DFT results

Within optB88-vdW//r2SCAN+rVV10, the reaction Mo(CO)6 → Mo(CO)5* + CO* at a full inhibitor layer of acetic acid (bound by AcOH → C2H3O* + O* + ½ H2; 3.9 per nm²), less one molecule per cell, on bare Mo(110) (1.54 nm² cell) (remark: not checked against measurements) is found to have a ΔE, separated reactants → adsorbed products of -1.49 eV. Within rev-vdW-DF2//r2SCAN+rVV10, the reaction O-H* + Ru(tmm)(CO)3 → O-Ru(CO)3(tmm·H)* (Ru(tmm)(CO)3 = tricarbonyl(trimethylenemethane)ruthenium) at a full inhibitor layer of phenol (bound by phenol + OH* → C6H5O* + H2O; 4.1 per nm²), less one molecule per cell, on a-SiO2 slab with 4.1 surface OH per nm² (1.45 nm² of surface per supercell) (remark: not checked against measurements; one patch of a glass that a learned potential made; the slab has a lower form) is found to have a ΔE, separated reactants → adsorbed products of 1.45 eV. Within rev-vdW-DF2//r2SCAN+rVV10, the reaction [C2H3O2]* + MoO2Cl2 → Cl* + [C2H3O2]MoO2Cl* at a full inhibitor layer of acetic acid (bound by AcOH + OH* → C2H3O2* + H2O; 4.1 per nm²), less one molecule per cell, on amorphous MoO3 with 4.1 OH per nm² (a model of molybdenum's native oxide) (1.46 nm² cell) (remark: not checked against measurements; a structure isn't fully relaxed; one patch of a glass that a learned potential made; the reference layer relaxed to a lower form) is found to have a ΔE, separated reactants → adsorbed products of -0.64 eV. The reaction PH2(tBu) → PH(tBu)* + H* (PH2(tBu) = (tert-butyl)phosphine) on Si0.5Ge0.5(100)-(2×1) with the dangling bond of each dimer atom saturated by one H (1.22 nm² of surface per supercell) was studied in ωB97M-V//r2SCAN+rVV10 (remark: not checked against measurements; one random arrangement of the alloy), where its ΔE, separated reactants → adsorbed products equals -0.53 eV. Within optB88-vdW//r2SCAN+rVV10, the reaction Hf(OtBu)4 → C16H35HfO4* + H* (by C-H scission, with the H going to the surface's N; Hf(OtBu)4 = tetrakis(tert-butoxo)hafnium) on TiN(100) (clean surface) (1.78 nm² of surface per supercell) (remark: not checked against measurements; the product is barely a minimum) is found to have a ΔE, separated reactants → adsorbed products of -2.09 eV. Within optB88-vdW//r2SCAN+rVV10, the reaction Ru(tmm)(CO)3 → C7H5O3Ru* + H* (by C-H scission, and then H2O leaves to the gas; Ru(tmm)(CO)3 = tricarbonyl(trimethylenemethane)ruthenium) at a full inhibitor layer of aniline (bound by aniline + OH* → C6H6N* + H2O; 3.6 per nm²) on OH-covered wurtzite CoO(0001) (5.7 bridging OH/nm²) as a model for the native oxide on Co (1.40 nm² of surface per supercell) (remark: not checked against measurements; other bonds change too; this method nearly closes the oxide's gap) is found to have a ΔE, separated reactants → adsorbed products of 0.59 eV. The reaction TaCl5 → TaCl4* + Cl* at a full inhibitor layer of aniline (bound by aniline → C6H6N* + ½ H2; 2.7 per nm²) on W(110) (clean surface) (1.48 nm² of surface per supercell) was studied in optB88-vdW//r2SCAN+rVV10 (remark: not checked against measurements), where its ΔE, separated reactants → adsorbed products equals -1.23 eV. The reaction HfCp(NMe2)3 → C11H22HfN3* + H* (by C-H scission; HfCp(NMe2)3 = (cyclopentadienyl)tris(dimethylamido)hafnium) at a full inhibitor layer of isopropanol (bound by iPrOH → C3H7O* + ½ H2; 3.4 per nm²) on bare Cu(111) (1.48 nm² cell) was studied in rev-vdW-DF2//r2SCAN+rVV10 (remark: not checked against measurements; a product has no bond to the surface, and might desorb; the inhibitors move aside, over an unknown barrier), where its ΔE, separated reactants → adsorbed products equals 0.55 eV. The reaction Ru(EtCp)2 → C14H17Ru* + H* (by C-H scission; Ru(EtCp)2 = bis(ethylcyclopentadienyl)ruthenium) on Ru(10-10) (clean surface) (0.92 nm² of surface per supercell) was studied in r2SCAN+rVV10 (remark: not checked against measurements; its electronic state is in doubt; r2SCAN+rVV10's magnetism here may be an artefact), where its ΔE, separated reactants → adsorbed products equals -4.17 eV. The reaction Ru(dmpd)* + H2 → RuH* + Hdmpd on β-Si3N4(0001) with 6.0 OH and 6.0 NH per nm², carrying the product of O-H* + Ru(dmpd)2 → O-Ru(dmpd)* + Hdmpd (1.50 nm² of surface per supercell) was studied in optB88-vdW//r2SCAN+rVV10 (remark: not checked against measurements; the precursor's own reaction is doubtful; the slab has a lower form), where its ΔE, separated reactants → adsorbed products equals -0.08 eV, its net reaction energy with reactants and products at infinite separation equals 2.92 eV, its overall energy change from isolated reactants to isolated products (with annealing of the surface) equals 2.50 eV and its by-product desorption energy equals 3.00 eV. The reaction Ru(chd)(CO)3 → Ru(chd)(CO)2* + CO (Ru(chd)(CO)3 = tricarbonyl(1,3-cyclohexadiene)ruthenium) on model Ru native oxide: disordered RuO2 overlayer on Ru(0001), 3.8 OH per nm² (1.57 nm² of surface per supercell) was studied in optB88-vdW//r2SCAN+rVV10 (remark: not checked against measurements; its electronic state is in doubt; one patch of a glass that a learned potential made), where its overall energy change from isolated reactants to isolated products (with annealing of the surface) equals -0.25 eV. The reaction O-[C3H9Si]* + MoCl5 → O-MoCl4* + [C3H9Si]Cl at a full inhibitor layer of (dimethylamino)trimethylsilane (bound by SiMe3(NMe2) + H* → SiC3H9* + C2H7N; 2.3 per nm²), less one molecule per cell, on rutile SnO2(110) with 4.7 nm⁻² terminal OH and 4.7 nm⁻² bridging OH (1.29 nm² of surface per supercell) was studied in r2SCAN+rVV10 (remark: not checked against measurements; sensitive to the slab's thickness), where its ΔE, separated reactants → adsorbed products equals -1.54 eV and its net reaction energy with reactants and products at infinite separation equals -0.81 eV. The reaction MoOF3* + H2 → MoHF3(OH)* on amorphous Al2O3 with 7.2 OH per square nanometre, following O-H* + MoOF4 → O-MoOF3* + HF (1.11 nm² of surface per supercell) was studied in ωB97M-V//r2SCAN+rVV10 (remark: not checked against measurements; one patch of a glass that a learned potential made; the slab has a lower form), where its ΔE, separated reactants → adsorbed products equals 0.83 eV. Within rev-vdW-DF2//r2SCAN+rVV10, the reaction LaCp3 → La(C5H5)2* + C5H5* (LaCp3 = tris(cyclopentadienyl)lanthanum) on amorphous HfO2 with 6.7 OH per nm² (1.19 nm² cell) (remark: not checked against measurements; one patch of a glass that a learned potential made) is found to have a reaction energy from the separated reactants to the adsorbed products, with the surface annealed of -1.04 eV. The reaction MoH(C5H5)2* + H2 → MoH2(C5H5)* + CpH on amorphous TiO2 with 4.1 OH per nm² after the reaction O-H* + MoCp2H2 → O-MoH(C5H5)2* + H2 (1.46 nm² of surface per supercell) was studied in r2SCAN+rVV10 (remark: not checked against measurements; one patch of a glass that a learned potential made; the reference surface relaxed to a lower form; the surface rearranged as it relaxed), where its ΔE, separated reactants → adsorbed products equals 0.24 eV, its net reaction energy with reactants and products at infinite separation equals 1.04 eV and its by-product desorption energy equals 0.80 eV. The reaction N-H* + Hf(NMe2)4 → N-Hf(NMe2)3* + HNMe2 (Hf(NMe2)4 = tetrakis(dimethylamido)hafnium) on θ-TaN(0001), with a full layer of NH in the places of the next N (0.89 nm² cell) was studied in RPBE//r2SCAN+rVV10 (remark: not checked against measurements; its electronic state is in doubt), where its net reaction energy with reactants and products at infinite separation equals 1.03 eV and its overall energy change from isolated reactants to isolated products (with annealing of the surface) equals 0.89 eV. The reaction Ru(acac)2(CO)2 → RuC12H14O6* (in which its C bonds to the surface's O; Ru(acac)2(CO)2 = bis(acetylacetonato)dicarbonylruthenium) on hydroxylated monoclinic ZrO2(-111) with 4.5 bridging OH nm⁻² (1.33 nm² of surface per supercell) was studied in ωB97M-V//r2SCAN+rVV10 (remark: not checked against measurements), where its ΔE, separated reactants → adsorbed products equals -1.93 eV. Within RPBE//r2SCAN+rVV10, the reaction Ru(dmpd)2 → Ru(dmpd)* + dmpd* (Ru(dmpd)2 = bis(2,4-dimethylpentadienyl)ruthenium) on Pt(111) (clean surface) (1.07 nm² of surface per supercell) (remark: not checked against measurements; its electronic state is in doubt) is found to have a ΔE, separated reactants → adsorbed products of 0.06 eV. Within rev-vdW-DF2//r2SCAN+rVV10, the reaction RuCp2 → Ru(C5H5)* + C5H5* (RuCp2 = bis(cyclopentadienyl)ruthenium) on Ir(111) (clean surface) (1.02 nm² of surface per supercell) (remark: not checked against measurements) is found to have a ΔE, separated reactants → adsorbed products of -2.62 eV. Within r2SCAN+rVV10, the reaction Ru(EtCp)2 → Ru(EtCp)* + EtCp* (Ru(EtCp)2 = bis(ethylcyclopentadienyl)ruthenium) at a full inhibitor layer of trimethoxy(propyl)silane (bound by Si(nPr)(OMe)3 → SiC6H15O3* + ½ H2; 1.4 per nm²) on Co(0001) (clean surface) (1.47 nm² of surface per supercell) (remark: not checked against measurements) is found to have a ΔE, separated reactants → adsorbed products of -0.90 eV. Within rev-vdW-DF2//r2SCAN+rVV10, the reaction Si2H6 → SiH2(SiH3)* + H* on bare Ge(100), with buckled dimers (p(2×2)) (1.28 nm² cell) (remark: not checked against measurements) is found to have a ΔE, separated reactants → adsorbed products of -1.13 eV. The reaction Hf(MeCp)2Me2 → C14H19Hf* + H* (by C-H scission; Hf(MeCp)2Me2 = dimethylbis(methylcyclopentadienyl)hafnium) on bare C54-TiSi2(001) (1.57 nm² cell) was studied in r2SCAN+rVV10 (remark: not checked against measurements; other bonds change too; the slab has a lower form), where its ΔE, separated reactants → adsorbed products equals -0.92 eV. The reaction Ru(dmpd)* + H2 → RuH(dmpd)* + H* (with that H on an atom that held the fragment) on amorphous Ta2O5 with 4.7 OH per nm², carrying the product of O-H* + Ru(dmpd)2 → O-Ru(dmpd)* + Hdmpd (1.27 nm² cell) was studied in HSE06-D3(BJ)//r2SCAN+rVV10 (remark: not checked against measurements; one patch of a glass that a learned potential made; the precursor's own reaction is doubtful; the slab has a lower form), where its ΔE, separated reactants → adsorbed products equals 0.61 eV. Within rev-vdW-DF2//r2SCAN+rVV10, the reaction RuCp2 → Ru(C5H5)* + C5H5* (RuCp2 = bis(cyclopentadienyl)ruthenium) on TiC(100) (clean surface) (1.21 nm² of surface per supercell) (remark: not checked against measurements; the path was followed in a higher electronic state) is found to have a reaction energy from the separated reactants to the adsorbed products, with the surface annealed of -0.53 eV.